Computed values

Q: What does DFT-r2SCAN give for 1L-SnTe in the SnS-type phase (ε_xx = ε_yy = +2%, geometry optimized from a polar structure) (remark: not checked against measurements)?
A: The σ_2D along the armchair direction (tensile > 0) is 0.55 N/m and the stress along the zig-zag direction (2D, positive for tension) is 0.99 N/m.

Task: estimate the RPBE//r²SCAN+rVV10 result for the reaction Hf(acac)3* + F* → Hf vacancy + HfF(acac)3(g) at a top Hf atom (originally bonded to already come out onto the surface, 6.3 Å from its site, and has 6 F) on fluorine-terminated m-HfO₂(-111) with a F surface density of 18.3 nm⁻² (1.31 nm² supercell with the surface rebuilt) (remark: not checked against measurements; crowded by its periodic images; the surface has many rebuilt forms, and lower ones may exist; the surface is metastable, as it has a lower form).
Answer: energy to desorb the etch product 0.31 eV

Task: estimate the r²SCAN+rVV10 result for the reaction C5H9O* → C4H9* + CO* at a full inhibitor layer of pivalic acid (bound by tBuCOOH → C5H9O* + O* + ½ H2; 2.6 per nm²) on bare molybdenum(110) (lateral cell area: 1.54 nm²).
Answer: transition-state distance of the cleaved C-C bond 2.36 angstrom, lower limit on the imaginary-mode wavenumber at the TS 149 cm-1 and ZPE correction to E_a -0.13 eV

Task: estimate the DFT (LDA) result for wurtzite GaN alloyed with In at 16.7% of the cation sites ((0001) film, +2% biaxial strain, one Ga₄₀In₈N₄₈ SQS) (remark: not checked against measurements).
Answer: static dielectric constant perpendicular to c at fixed strain 11.01 and static k value along c at fixed strain 11.76

Task: estimate the scalar-relativistic r²SCAN result for an isolated pair of neutral Li and Zn atoms (lowest electronic state found, positive if the Zn end is positive).
Answer: dipole at 0.7 Å internuclear separation -3.71 D, dipole at 0.8 Å internuclear separation -3.33 D, dipole at 0.9 Å internuclear separation -3.04 D, dipole at 1 Å internuclear separation -2.87 D, dipole at 1.1 Å internuclear separation -2.77 D and dipole at 1.2 Å internuclear separation -2.69 D

Q: What does HSE06 on r²SCAN geometries give for an O atom (bonded to 3 Ga; 3.81 Å from the defect) at an O vacancy (charge +2; the missing O was bonded to 3 Ga; nearest metals Ga at 2.1 Å, Ga at 2.4 Å, Ga at 3.0 Å, Ga at 3.2 Å and Ga at 3.5 Å) in non-crystalline Ga₂O₃ (remark: such values missed their lab check; a learned potential made the glass; the structure isn't a minimum in HSE06; includes a lasting rearrangement of the glass)?
A: The electric quadrupole coupling constant C_Q of the O-17 nucleus is 6.27 MHz.

Q: What does r²SCAN ΔSCF give for P on In's site in bixbyite In2O3 (Ia-3) (charge +2, on the In site with 6 O at 2.13 to 2.23 Å, atom: O with 1 P at 1.59 Å and 3 In at 2.37 to 2.44 Å, 1.6 Å from the defect) (remark: such values missed their lab check)?
A: The binding-energy shift of the O 1s photoemission peak from its position in the defect-free material is 2.30 eV, the initial-state term of ΔE_B(O 1s) (defective minus perfect crystal) is 1.64 eV and the core-hole screening component of the oxygen 1s XPS chemical shift vs. the defect-free crystal is 0.66 eV.

Q: What does DFT-PBEsol give for Sr-site-substituted SrTiO₃ in the perovskite structure (4 Ca per 8 f.u.) (1 SQS cell, sp. gr. P1, (110) epi film fully strained on SrRuO₃) (remark: not checked against measurements; the perovskite cell's tilts and polarity may come from its cation order; functionals give different space groups; for one orientation of the dopants)?
A: The strain energy relative to the unstrained cell is 17.9 meV per formula unit.

Task: estimate the harmonic transition-state theory on rev-vdW-DF2 result for adsorbed WBr₅ + adsorbed H → adsorbed WBr₄ + adsorbed HBr on Si-terminated tetragonal WSi₂(112) (remark: this method missed its lab check on barriers; the surface itself rearranges).
Answer: common logarithm of the rate constant of the back reaction in s⁻¹ per site, at 300 °C and unit coverages 7.0

Task: estimate the DFT-r2SCAN result for InAs:Bi (F-43m, N_Bi = 2.8×10²⁰ cm⁻³, 1.56% of As sites) (periodically arranged neutral dopants, cell fixed to the undoped r2SCAN+rVV10 one) (remark: not checked against measurements).
Answer: ⟨Δa/a⟩ expected on full cell relaxation 0.159 %, solute lattice expansion coefficient (linear strain per solute number density) 5.71 Å3 and theoretical change in E_g due only to the lattice strain from the dopants -0.026 eV

Task: estimate the ωB97M-V//ωB97X-D3(BJ) result for the gas-phase dissociative ionization e⁻ + InCp → In⁺ + Cp + 2 e⁻ (remark: not checked against measurements).
Answer: E_th (thermochemical, 0 K) 8.92 eV

Task: estimate the ωB97M-V//ωB97X-D3(BJ) result for the reactant complex of the gas-phase silylation Al(CH3)2Cl + SiH2Cl2 → Al(SiHCl2)(CH3)2 + HCl (singlet) (remark: not checked against measurements).
Answer: relative enthalpy at 298 K (vs. separated reactants) -32.6 kJ/mol

Task: estimate the B2GP-PLYP-D3(BJ)//ωB97X-D3(BJ) result for BI₂⁺ formation from gas-phase BBrI₂ (e⁻ + BBrI₂ → BI₂⁺ + Br + 2e⁻) (remark: not checked against measurements).
Answer: E_th (thermochemical, 0 K) 10.85 eV

Q: What does r²SCAN+rVV10 give for the reaction [S]* + Mo(C6H6)2 → [S]Mo(C6H6)* + C6H6 at a full inhibitor layer of butanethiol (bound by BuSH → C4H9* + S* + ½ H2; 2.7 per nm²) on bare tungsten(110) (lateral cell area: 1.48 nm²) (remark: an unconfirmed saddle)?
A: The reacting Mo–S bond distance at the saddle point is 2.53 angstrom, the shortest reacting Mo–C distance at the TS (of 6) is 2.26 angstrom and the transition-state Mo···C separation, maximum of 6 reacting pairs is 2.83 angstrom.

Task: estimate the HSE06 on r²SCAN geometries (VASP) result for In solute atom at an Si lattice site, coherent TB on (111), in Si (Fd-3m) (charge state -1) (remark: not checked against measurements).
Answer: E_seg at the site nearest the fault plane, negative for binding -0.069 eV

Task: estimate the TASK result for interstitial H near the interface of SiO₂ on Si₀.₇₅Ge₀.₂₅(110) strained to Si (0.1 Å into the Si0.75Ge0.25 from interface 2, bonded to 1 O at charge +1, bonded to 1 Si at charge -1) (remark: one site in one model; a metastable level in HSE06; its depth differs with its charge; the same calculation in HSE06 missed its lab check).
Answer: trap energy E_T − E_V for the +1/0 transition, with respect to the Si₀.₇₅Ge₀.₂₅ valence band 0.32 eV

Q: What does rev-vdW-DF2 give for pseudomorphic Nb on Au(100) (remark: the same calculation in r2SCAN+rVV10 missed its lab check on wetting; a layer relaxed to another structure in this method)?
A: The formation energy per atom of monolayer 2 relative to the unstrained bulk metal is -0.27 eV and the formation energy per atom of monolayer 3 relative to the unstrained bulk metal is 0.29 eV.

Task: estimate the harmonic transition-state theory on optB88-vdW//rev-vdW-DF2 result for the reaction Ti(CH3CH(CH3)O)4* + H* → Ti(CH3CH(CH3)O)3* + CH3CH(CH3)OH* on N/Ti-terminated TiN(100) (remark: the same calculation in rev-vdW-DF2 missed its lab check on barriers; the saddle is only one stage's, and another may be higher; DFT didn't follow the whole path).
Answer: log10 of the forward reaction rate per site in s⁻¹ at unit coverages and 200 °C -6.4, log10 of the forward reaction rate per site in s⁻¹ at unit coverages and 300 °C -2.8, log10 of the forward reaction rate per site in s⁻¹ at unit coverages and 400 °C -0.2 and common logarithm of the rate constant of the back reaction in s⁻¹ per site, at 300 °C and unit coverages 10.6

Task: estimate the DFT-PBEsol result for P substituting for Al at the coincidence interface of NiAl(110) with Si-terminated 3C-SiC(111) (one solute atom per 1.16 nm², matched at 10:14 surface cells, rotated by 10.9°, SiC strained by 1.4% and -0.6%) (remark: not checked against measurements; an idealized interface, with no sites tried inside the SiC).
Answer: energy of the solute at its most stable segregation site minus that on a substitutional site in bulk NiAl -1.04 eV

Task: estimate the r²SCAN ΔSCF on r²SCAN+rVV10 geometries result for a surface Hf atom (bonded to 5 O, and to O and Cl of the adsorbate; 3.0 Å below the adsorbate-free surface's top heavy atom) beside reacted SOCl2 (split into ClO2S (with O from the slab, on Hf) and Cl (on Hf)) on HfO₂ (amorphous, 6.7 surface OH per nm²) (surface coverage 0.84 nm⁻²) (remark: its lab check passed, but had no case like this; one small patch, and a learned potential made the glass; other products may be lower; less sure for a transition metal in a compound).
Answer: hafnium 4f7/2 core-electron binding energy shift (ΔCEBE) from the same level in the substrate 0.57 eV, initial-state term of ΔE_B(Hf 4f7/2) relative to the substrate line 0.57 eV and final-state contribution to the Hf 4f7/2 core-level shift relative to the substrate peak 0.00 eV

Task: estimate the RPBE//r²SCAN+rVV10 result for the etch step *CoI + *I → CoI2(g) (the Co is an adatom, and takes I from the terrace) on (0001) surface of cobalt carrying 1.2 I per nm² on the terrace (lateral cell area of 0.84 nm²) (remark: not checked against measurements).
Answer: ΔE_r for forming the adsorbed products, before they desorb 0.02 eV and reaction energy to the adsorbed product in its lowest form found -0.12 eV

Task: estimate the rev-vdW-DF2 result for H(ads) on Ru(0001) with an existing CN coverage of 2.0 nm⁻² (simulation cell of 1.02 nm² in the surface plane).
Answer: shortest H-Ru distance (adsorbate H, surface Ru) 1.90 angstrom

Q: What does r²SCAN+rVV10 give for the reaction N-H* + SiHCl3 → N-SiCl3* + H2 (first ligand exchange) on β-Si₃N₄(0001) with respective NH₂ and NH surface densities of 6.0 and 6.0 nm⁻² (periodic cell with a 1.50 nm² cross section)?
A: The Δμ_z per cell (z outward, surface after the step minus surface before, any gaseous product removed) is -0.51 e Å.

Task: estimate the PBE0-D3(BJ)//ωB97X-D3(BJ) result for the gas-phase dissociative ionization e⁻ + Ti(MeCp)F3 → TiF3 + MeCp⁺ + 2 e⁻ (remark: not checked against measurements; a ground state's spin is unsure).
Answer: E_th (thermochemical, 0 K) 10.96 eV

Task: estimate the DFT-HSE06 result for Hf₀.₇₅Zr₀.₂₅O₂:Sc (6.25 cat%) in the monoclinic P21/c phase with compensating V_O on 1.56% of sites (cell and ions relaxed to zero stress, single Hf₂₃Zr₇Sc₂O₆₃ SQS cell).
Answer: direction-averaged clamped-strain static permittivity 17.3, smallest principal component of the clamped static dielectric tensor 14.8, intermediate principal value of the clamped static dielectric tensor 17.8 and maximum principal value of the clamped static dielectric tensor (constant strain) 19.2

Task: estimate the PBE0-D3(BJ) on a saddle from the learned potential OrbMol-v2 result for the gas-phase protolysis Ni(CH2CHCH2)Cp + HCl → Ni(CH2CHCH2)Cl + CpH (remark: not checked against measurements; DFT didn't confirm this saddle).
Answer: E_el(TS) − ΣE_el(isolated reactants) for the singlet path 45.4 kJ/mol

Q: What does optB88-vdW//r²SCAN+rVV10 give for the reaction [C4H9O3P]H* + MoO2Cl2 → [C4H9O3P]MoO2Cl* + HCl at a full inhibitor layer of butylphosphonic acid (bound by BuPO3H2 + OH* → PC4H10O3* + H2O; 3.4 per nm²) on a-TiO₂ with an OH site density of 4.1 sites/nm² (lateral cell area: 1.46 nm²) (remark: not checked against measurements; a chelated product may be lower; one patch of a glass that a learned potential made; the separated products may be too high)?
A: The overall reaction energy, separated reactants to separated products is 0.26 eV.

Task: estimate the DFT-r2SCAN result for polar orthorhombic (Pca21) Hf0.5Zr0.5O2 with Ce on 6.25% of the cation sites ((001) film at -3% biaxial strain, one quasi-random Hf15Zr15Ce2O64 cell, uniform polarization reversal through the tetragonal structure) (remark: the same calculation in r2SCAN+rVV10 missed its lab check; real films switch at far lower fields).
Answer: intrinsic E_c from the steepest slope of the path (forward) 13.1 MV/cm and backward intrinsic coercive field (maximum-slope estimate from the switching path) 12.7 MV/cm

Q: What does DFT-r2SCAN give for Cl on O's site in amorphous In-Ga-Zn oxide (In:Ga:Zn = 3:1:1) (Fermi level at the conduction band minimum, against ½Cl2 and ½O2) (remark: a learned potential made the glass; not checked against measurements; some sites trap no further electrons)?
A: The standard deviation of the formation energy over sites, charge state +1 is 0.63 eV.

Q: What does RPBE//rev-vdW-DF2 give for Ru₂P (Pnma) (remark: not checked against measurements; has imaginary modes)?
A: The ΔG_f at T = 200 °C (harmonic, reference states: solid Ru, black P) is -0.406 eV per atom, the ΔG_f at T = 300 °C (harmonic, reference states: solid Ru, black P) is -0.408 eV per atom and the ΔG_f at T = 400 °C (harmonic, reference states: solid Ru, black P) is -0.410 eV per atom.

Task: estimate the r²SCAN+rVV10 result for F adatom on clean NiO(100) (coverage of 0.73 nm⁻²) (remark: the gap nearly closes, so it's sensitive to the cell and method; no Hubbard U).
Answer: shortest adsorbate–surface F–Ni distance 1.81 angstrom

Task: estimate the r²SCAN+rVV10 result for the band of the scissor of NH2 bonded to Al (2 modes per cell) at the reacting site after the step N-H* + Hf(NMe2)4 → N-Hf(NMe2)3* + HNMe2 on AlN(10-10) surface with each top-layer Al capped by one NH₂ and each top-layer N by one H (lateral cell size 0.9 nm²) (remark: noisy force constants; the product may have lower forms).
Answer: minimum harmonic wavenumber among the band's modes 1558 cm-1, upper end of the band's harmonic frequency range 1571 cm-1, harmonic vibrational frequency for an electric field normal to the surface 1558 cm-1 and harmonic wavenumber for an electric field parallel to the surface 1569 cm-1